First-principles data

zinc-blende GaAs (F-43m), As on Ga's site next to Ga on As's site, charge -1, spin 1/2, about C3v symmetry, nucleus: Ga with 4 As at 2.45 to 2.46 Å, 9.32 Å from the atom with the most spin
functional: HSE06 hybrid DFT
remark: this charge is never the stable one
local spin population from Voronoi analysis: 0.001 electrons
PAW-sphere s spin population of the atom: 0.001 electrons

HfO2 (No. 29), H at an interstitial site neighboring Hf-site Ta (H_i–Ta_Hf), charge -2, C1 symmetry
functional: PBEsol at r2SCAN's lattice
H-Ta bond distance at the defect site: 1.791 Å

zircon (ZrSiO4), H at an interstitial site neighboring Si-site P (H_i–P_Si), in its lowest form at each charge
functional: DD-r2SCAN
remark: not checked against measurements
relaxation volume ΔV_rel of the 0 charge state: 0.0 Å^3
biaxial strain coefficient of the formation energy, (001) plane, tensile strain positive, charge state q = 0: 13 meV/%
minimum ∂E_form/∂ε over orientations, uniaxial tension along [100] with lateral relaxation, charge state 0: -3 meV/%
maximum ∂E_form/∂ε over orientations, uniaxial tension along [100] with lateral relaxation, charge state 0: 16 meV/%

the reaction cyclo[CCCH2CH2CCCHCH]* → cyclo[CCCH2CHCCCHCH]* + H* on Ir(100)
functional: harmonic transition-state theory on RPBE//rev-vdW-DF2
log10(k_f/s⁻¹) at 200 °C: 3.3
log10(k_f/s⁻¹) at 300 °C: 5.0
log10(k_f/s⁻¹) at 400 °C: 6.2
log10 of the reverse reaction rate per site in s⁻¹ at unit coverages and 300 °C: 4.3